First-principles data

When the gas-phase reaction P(OiPr)3 → P(OiPr)2 + OiPr is calculated with a collision-limit estimate on PBE0-D3(BJ) (remark: not checked against measurements), the log10 of an upper bound on the high-pressure rate constant in s⁻¹ at 200 °C is -20.2, the log10 of an upper bound on the high-pressure rate constant in s⁻¹ at 300 °C is -13.0 and the log10 of an upper bound on the high-pressure rate constant in s⁻¹ at 400 °C is -8.0.
When a Ga atom (bonded to 4 O; 3.42 Å from the defect) at interstitial H (charge -1; as H on metal; nearest metals In at 1.8 Å, In at 1.9 Å, Zn at 2.6 Å, Ga at 2.8 Å and In at 3.4 Å) in underdense amorphous InGaZnO4 of density 5.24 g/cm³ is calculated with r2SCAN (remark: such values missed their lab check; a learned potential made the glass; usually not the lowest form at this charge; includes a lasting rearrangement of the glass), the nuclear quadrupole coupling constant C_Q of ⁷¹Ga is 13.2 MHz and the asymmetry parameter η of the electric field gradient tensor is 0.34.
We ran scalar-relativistic r2SCAN on an isolated pair of neutral Al and Zn atoms (lowest electronic state found, classical scattering by the repulsive part of the potential, Zn striking Al at rest, by laboratory energy) (remark: not checked against measurements) and found that its nuclear stopping cross section at 342 eV is 415 eV Å², its nuclear stopping cross section at 1027 eV is 744 eV Å², its nuclear stopping cross section at 3423 eV is 1220 eV Å² and its nuclear stopping cross section at 10269 eV is 1690 eV Å².
We ran PBE0-D3(BJ) on r2SCAN+rVV10 geometries on the reaction Si-O + H2O → Si-OH + H-O of one molecule with one Si-O bond in Si2N2O in the amorphous state (at a typical Si–O–Si linkage of 114°, breaking bond 1.64 Å, target Si bonded to 1 O and 3 N, leaving O to 2 Si) (remark: barely checked against measurements; a learned potential made the glass; probably about 0.2 eV too low, to judge by coupled cluster on molecules; the attacked bond doesn't fully break) and found that its E(TS) − E(free molecule) − E(empty glass) is 2.04 eV.
We ran r2SCAN ΔSCF on r2SCAN+rVV10 geometries on a surface Ni atom (bonded to 6 Al and 4 Ni, and to Si of the adsorbate; 0.1 Å below the adsorbate-free surface's top heavy atom) beside reacted SiBr4 (split into Br3Si (on Al and Ni) and Br (on Al and Ni)) on bare (110) face of NiAl (coverage 1.08 × 10¹⁴ cm⁻²) (remark: its lab check passed, but had no case like this; other products may be lower) and found that its Ni 2p3/2 core-level binding energy (CLBE, Fermi-level reference, aligned to one measured peak) is 853.52 eV, its ΔBE(Ni 2p3/2) vs. the substrate peak is 0.65 eV, its Ni 2p3/2 initial-state shift vs. the substrate line is 0.63 eV and its relaxation contribution to the Ni 2p3/2 chemical shift with respect to the substrate peak is 0.02 eV.
We ran optB88-vdW//rev-vdW-DF2 on OH on Mo(110) with preadsorbed ethylbenzene (1.7 molecules/nm²) (1.75 nm² cell, PhEt: ethylbenzene) (remark: the same calculation in rev-vdW-DF2 missed its lab check on clean surfaces; the search may have missed a lower arrangement of the layer) and found that its E_form using H2O gas and H2 gas as references is -1.30 eV.
When single Na atom on freestanding 1H-phase NbS2 monolayer with two S vacancies on opposite faces at nearest sites is calculated with r2SCAN+rVV10 on rev-vdW-DF2 geometries (remark: this method missed its lab check; noisy, as this method makes the sheet falsely magnetic), the ΔETS for atom permeation, referenced to the gas-phase atom is 0.12 eV and the relative energy of the pass-through transition state (zero: adatom on pristine sheet) is 3.35 eV.
When polar orthorhombic ZrO2 (space group 29) with a cation-site Ti fraction of 12.5% ((111) film, 0% biaxial strain, one Zr28Ti4O64 SQS) is calculated with r2SCAN+rVV10 (remark: not checked against measurements), the a lattice parameter is 5.267 angstrom, the lattice constant b is 5.008 angstrom and the c lattice parameter is 5.054 angstrom.
We ran PBEsol (partly with r2SCAN force constants) + T-matrix and Boltzmann transport on chromium on the aluminum site in α-Al2O3 (neutral defect with 3 unpaired electrons, concentration 1 × 10²⁰ cm⁻³, directionally averaged) (remark: the same calculation in r2SCAN missed its lab check; leaves out scattering by the defect's spin or reorientation) and found that its lattice thermal conductivity at 300 K with a boundary scattering length of 20 nm is 12.1 W/(m K), its lattice thermal conductivity at 300 K with a boundary scattering length of 100 nm is 20.0 W/(m K) and its lattice thermal conductivity at 300 K with a boundary scattering length of 1000 nm is 29.3 W/(m K).
We ran r2SCAN on Sn on Hf's site next to Sn on Hf's site in monoclinic HfO2 (P21/c) (charge 0) (remark: such values missed their lab check) and found that its initial-state O 1s core-level binding-energy shift relative to the perfect crystal (single atom 3.2 Å from the defect center, lower value of the 2 inequivalent sites at that distance) is -0.27 eV, its initial-state chemical shift of the oxygen 1s binding energy, referenced to the perfect lattice, for the atom with the higher value of 2 distinct kinds lying 3.2 Å from the centre of the defect is 0.01 eV, its O 1s XPS binding energy shift from the pristine host (initial-state approximation, one atom 3.7 Å away from the defect center) is 0.21 eV and its O 1s XPS binding energy shift from the pristine host (initial-state approximation, one atom 3.8 Å away from the defect center) is 0.11 eV.
When P–F bond rupture in [PH(O)2-F]⁻ on reaction with OH⁻ under aqueous conditions (3 extra explicit H2O, [etchant] = 1 M, direct route, no adduct) is calculated with r2SCAN-D4/SMD//B3LYP-D4 (remark: this method missed its lab check; continuum solvation is poor at so high a charge), the Gibbs energy of activation at 25 °C taken as the largest increase from the reactants or any preceding minimum is 79.4 kJ mol⁻¹ and the log10 of the Eyring rate constant per bond (s⁻¹) at 25 °C and 1 M etchant is -1.1.
We ran r2SCAN on missing O atom with H added, near the boundary of amorphous Al2O3 on amorphous InGaZn4O7 (distance from interface 1 into the amorphous Al2O3: 0.1 Å) (remark: one site in one model; a nearby site is lower; a lower state of another sort isn't counted; a lower structure may be missing; not checked against measurements) and found that its detachment energy of hydrogen as a free atom when the Fermi level lies at the conduction band edge of amorphous InGaZn4O7 is 2.58 eV.
We ran rev-vdW-DF2 on the reaction Ta(N(CH3)2)2(NH2)* → Ta(N(CH3)2)2* + NH2* on N-terminated ε-TaN(10-11) and found that its d(Ta–N) at the transition state for the bond being cleaved is 2.89 angstrom, its imaginary frequency of the transition state (magnitude, rigid slab) is 150 cm-1, its net adsorbate charge at the transition state from Bader analysis is 0.19 e and its ZPE correction to Ea,fwd is -0.04 eV.
When Al solutes at the symmetric Σ11 (332)[1-10] tilt boundary in fcc Cu (occupying Cu lattice sites, 3.34 solutes per nm²) is calculated with r2SCAN, the nearest-neighbor Al-Cu distance (shortest) is 2.53 angstrom, the minimum Al–Al separation is 2.53 angstrom and the solute-induced expansion normal to the boundary (relative to the clean boundary) is 0.05 angstrom.
When the (102) surface of orthorhombic RhSi (Pnma, No. 62) (outer planes as cut: Si/Rh/Si/Rh at depths of 0.0/0.1/0.4/0.9 Å, axes: 5.6 × 3.1 × 6.4 Å) is calculated with optB88-vdW//rev-vdW-DF2 (remark: not checked against measurements), the E_vac − EF is 5.0 eV.
When the band of the Hf-O stretch of OH bonded to Hf (one mode per cell) at the reacting site before the step Hf-O-H* + SiH3(NiPr2) → Hf-O-SiH3* + HNiPr2 (earlier: HfCl4 binds at O-H and loses Cl as HCl, then H2O replaces the grafted group's Cl with OH, releasing HCl (three times)) on (101) surface of α-cristobalite SiO2 with 4.9 Q³ silanols/nm² (1.6 nm² per periodic cell) is calculated with rev-vdW-DF2 (remark: not checked against measurements; less sure, as it couples to atoms that were held), the IR band intensity per simulation cell (electric field along the surface normal) is 96 km/mol.
When the TS of the ligand exchange CuI(g) + SiH2Cl2(g) → CuCl(g) + SiH2ClI(g) (on the singlet potential energy surface) is calculated with ωB97X-D3(BJ), the modulus of the imaginary frequency ω‡ is 136 cm-1, the Cu–Si bond length (additional bond between the reactants) is 2.34 angstrom, the bond order (Mayer) of the additional Cu···Si bonding interaction between the reactants is 0.52 and the Hirshfeld fragment charge (first reactant) is 0.14 e.
When the ligand transfer F* + TiCl4 → Cl* + TiFCl3, which hands Cl to a top Zr atom (originally bonded to 5 F and 3 O) on fluorinated monoclinic ZrO2(-111), with 18.0 F per nm² (1.33 nm² cell) is calculated with r2SCAN+rVV10 (remark: the starting site has a lower form; the surface is metastable, as it has a lower form), the chlorine-zirconium distance in the transition-state geometry, for the bond that forms is 2.74 angstrom, the titanium-fluorine distance in the transition-state geometry, for the bond that forms is 1.90 angstrom, the Ti-Cl separation at the saddle point (bond broken in the reaction) is 2.96 angstrom, the F-Zr separation at the saddle point (bond broken in the reaction) is 2.17 angstrom and the lower bound on the barrier's imaginary frequency along the reaction coordinate at the transition state is 44 cm-1.
When gaseous SiH4 (name: silane) is calculated with ωB97M-V without VV10//ωB97X-D3(BJ), the net dipole moment is 0.00 D and the mean static electronic polarizability ⟨α⟩ is 4.61 Å^3.
We ran r2SCAN+rVV10 on wz-ZnO alloyed with S at an anion fraction of 2.08% (variable-cell relaxation to zero stress, Zn48O47S supercell) and found that its effective coordination number of zinc is 4.0, its average length of bonds to Zn is 1.971 angstrom, its effective coordination number of oxygen is 4.0, its average length of bonds to O is 1.969 angstrom, its effective coordination number of sulfur is 4.0 and its average length of bonds to S is 2.242 angstrom.
We ran ωB97M-V/C-PCM//B3LYP-D4 on the reaction Si(OH)3-OSi(OH)3 + HF + H3PO4 (aq, Si-O cleavage, SiO2 cluster model) (extra explicit H2O: 3, etchant: 1 mol/L, preassociated, mechanism: associative) (remark: this method missed its lab check; the change with temperature is unreliable) and found that its log10 of the pseudo-first-order Eyring rate constant per bond in s⁻¹ at 80 °C and 1 mol/L preassociated etchant is 1.3 and its log10 of the pseudo-first-order Eyring rate constant per bond in s⁻¹ at 160 °C and 1 mol/L preassociated etchant is 1.1.
We ran r2SCAN-D4//ωB97X-D3(BJ) on the polar dissociation of an isolated ReF6 molecule to ReF5⁺ and F⁻ by electron impact (remark: not checked against measurements) and found that its minimum energy thermochemically required for the reaction at 0 K is 11.04 eV.
When an adlayer of chd on Al-terminated RuAl(100) (1.61 nm² cell, chd: 1,3-cyclohexadiene) is calculated with rev-vdW-DF2 (remark: not checked against measurements), the average adsorption energy per adsorbate at a coverage of 0.6 nm⁻² (negative if bound) is -1.76 eV, the average adsorption energy per adsorbate at a coverage of 1.2 nm⁻² (negative if bound) is -1.80 eV, the average adsorption energy per adsorbate at a coverage of 1.9 nm⁻² (negative if bound) is -1.80 eV and the average adsorption energy per adsorbate at a coverage of 2.5 nm⁻² (negative if bound) is -1.80 eV.
When the reaction SiH4(g) → SiH3* + H* (dissociative adsorption; SiH3 goes to the As atom and H to the Ga atom) at two bonded surface atoms (bare Ga and bare As) on adsorbate-free GaAs(110) (in-plane supercell area 1.35 nm²) is calculated with r2SCAN+rVV10 (remark: not checked against measurements), the adsorption energy before reaction, E(adsorbed) − E(separated) is -0.35 eV and the energy of the product relative to the separated reactants is -0.68 eV.